Task: estimate the r2SCAN meta-GGA result for ZrPdAs [P-62m] (remark: metallic, and in good metals electrons carry most of the heat).
Answer: bulk modulus divided by modulus of rigidity 2.59, longitudinal sound velocity vL 5.16 km/s, S-wave velocity VS 2.61 km/s, mean sound velocity vm 2.92 km/s, θ_Debye 336 K and κ_min 0.86 W/m-K